DFT results

BaLaCuSe2S in Cmcm, electrons; HSE06 + spin-orbit coupling; Seebeck coefficient at 900 K and a carrier concentration of 1e+18 cm⁻³: -557 uV/K; Seebeck coefficient at 900 K and a carrier concentration of 1e+19 cm⁻³: -360 uV/K; Seebeck coefficient at 900 K and a carrier concentration of 1e+20 cm⁻³: -174 uV/K